Q: What does DFT-r2SCAN give for hydrogen grain boundary diffusion in fcc iridium at the Σ9 (221)[1-10] symmetric tilt GB (remark: this method missed its lab check)?
A: The segregation energy from its most stable site in bulk Ir (negative if bound) is -0.87 eV.